Simulation summary

At the transition-state theory on rev-vdW-DF2//r2SCAN+rVV10 level, the reaction CH3* + H* → CH4(g) (recombinative desorption) at two bonded surface atoms (Si-CH3 and Si-H) on hydrogen-passivated silicon (110) surface outside the reaction site (A = 1.25 nm² per surface cell) (remark: r2SCAN+rVV10 missed its lab check on barriers) shows a log k (base 10, s⁻¹) relative to the beginning of the reaction pathway, T = 400 °C of -7.4, a log k (base 10, s⁻¹) relative to the beginning of the reaction pathway, T = 600 °C of -2.7, a log k (base 10, s⁻¹) relative to the beginning of the reaction pathway, T = 800 °C of 0.4 and a log k (base 10, s⁻¹) relative to the beginning of the reaction pathway, T = 1000 °C of 2.4. According to transition-state theory on HSE06-D3(BJ)//r2SCAN+rVV10, the reaction O-H* + Ru(EtCp)(dmpd) → O-Ru(EtCp)* + Hdmpd (first ligand exchange; dmpd = 2,4-dimethylpentadienyl) on alpha-cristobalite SiO2 (101) surface, single silanol coverage 4.9 /nm² (A = 1.63 nm² per surface cell) (remark: r2SCAN+rVV10 missed its lab check on barriers; the products lie above the transition state) has a log10 of the surface reaction rate constant in s⁻¹, starting from the adsorbed state, at 100 °C of -3.6, a log10 of the surface reaction rate constant in s⁻¹, starting from the adsorbed state, at 200 °C of -0.1, a log10 of the surface reaction rate constant in s⁻¹, starting from the adsorbed state, at 300 °C of 2.3 and a log10 of the surface reaction rate constant in s⁻¹, starting from the adsorbed state, at 400 °C of 3.9. At the transition-state theory on rev-vdW-DF2//r2SCAN+rVV10 level, the reaction Si3H8(g) → SiH(SiH3)2* + H* (dissociative adsorption) at the two atoms of one dimer (bare Ge and bare Ge) on clean Si(001)-2×1 (2.36 nm² cell) (remark: r2SCAN+rVV10 missed its lab check on barriers) shows a log10 of the surface reaction rate constant in s⁻¹, starting from the adsorbed state, at 800 °C of 9.1 and a log10 of the surface reaction rate constant in s⁻¹, starting from the adsorbed state, at 1000 °C of 9.5.